Calculated properties

We ran LDA on NaBiTi2O6 (BNT) (space group P4mm, no. 99) ((001) in-plane biaxial strain of +1%) and found that its strain component in the direction normal to (001) is -1.495 %.
When Na2CoGaO4 (space group P-3m1) is calculated with GGA-PBEsol, the calculated lowest direct bandgap is 0.892 eV.
We ran GGA-PBEsol on chalcopyrite copper indium selenide (space group I-42d, no. 122) and found that its unit-cell parameter a is 5.767 angstrom, its unit cell dimension c is 11.61 angstrom, its mass density is 5.786 g cm⁻³, its mean nearest-neighbour (NN) spacing is 2.452 angstrom, its minimum first-shell coordination distance d_min of In is 2.619 angstrom and its distance from In to its farthest first-shell neighbor is 2.619 angstrom. As measured, it has a = 5.773, c = 11.55 Å (chalcopyrite, 300 K) and a density of 5.77 g/cm³ (chalcopyrite).
When YHfZr3AlN2 (space group P3m1) is calculated with SevenNet-0 (machine-learned potential), the formation energy from the elements is -1.03 eV/atom.
When TiSiO4 (titanium orthosilicate) (space group P63mc, no. 186) ((0001) in-plane biaxial strain of +0.5%) is calculated with rigid-ion Morse (force field), the average volume per atom is 20.1 Å³ per atom.
When LuNbO2Se2 (space group P-4m2, no. 115) is calculated with MACE-MPA-0 (machine-learned potential), the formation energy from the elements is -1.50 eV/atom.
When As2GaAl2N5 (space group R3m, no. 160) is calculated with PET-OMAD-S (machine-learned potential), the wavenumber of the lowest-lying optical phonon at the Brillouin zone centre (negative if imaginary) is -53.35 cm^-1.
When SiGeP2O (space group P21, no. 4) ((010) in-plane biaxial strain of +0.5%) is calculated with GGA-PBEsol, the calculated lowest direct bandgap is 1.235 eV.
We ran GFN1-xTB (tight binding) on In4PAs3 (space group Cmmm, no. 65) (remark: without LO-TO splitting) and found that its highest-frequency Γ mode without LO–TO splitting is 292 cm^-1.
We ran r²SCAN on Fe3Co3Zn2C2 (space group P4mm, no. 99) ((001) in-plane biaxial strain of +2%) and found that its net magnetic moment μ is 1.01 μ_B/atom.
We ran r²SCAN on CdZnSi2O6 (space group R3, no. 146) and found that its average volume per atom is 9.8 Å³ per atom.
When vacancy-ordered double perovskite cesium titanium(IV) chloride is calculated with GGA-PBE (remark: without LO-TO splitting), the highest-frequency Γ mode without LO–TO splitting is 312 cm^-1.